Computed values

compound & space group & theory & remark & enthalpy of formation [eV/atom] \\
\hline
TiPt4Au4 & Cm & HSE06 hybrid DFT & - & -0.34 \\
Ag$_2$RuV & P4/nmm, tetragonal & r²SCAN+SOC & doubtful: it includes the strain energy of another functional's geometry & -0.07 \\
NiCoRh$_4$Mo$_2$ & Ima2, orthorhombic & HSE06 hybrid DFT & doubtful: it includes the strain energy of another functional's geometry & -0.20 \\
TiHf$_3$Se$_5$Te$_3$ & P3m1, trigonal & HSE06+D3(BJ) & - & -1.26 \\
Hg$_4$Cd$_2$S$_5$Te & P3, trigonal & r2SCAN meta-GGA & - & -0.37 \\
Hf2Zr2C2SO & P2/m & DFT (PBEsol) & - & -1.63 \\
PdPtMg$_4$Ge$_2$ & P-6m2, hexagonal & DFT (PBEsol) & - & -0.52 \\
BiSr$_4$Cs$_2$SbO$_{10}$ & C2/m, monoclinic & MACE-MPA-0 (machine-learned potential) & - & -2.18 \\